Computed values

| Crystal | Symmetry | Case | Functional | Bader charge on Bi for defect charge state q = +2 [e] | Bader charge on Bi for defect charge state q = +1 [e] | Bader charge on Bi for defect charge state q = 0 [e] |
|---|---|---|---|---|---|---|
| luzonite Ga0.75Al0.25As | P-43m | aluminum-site bismuth, ordered alloy | r2SCAN | 0.61 | 0.66 | 0.70 |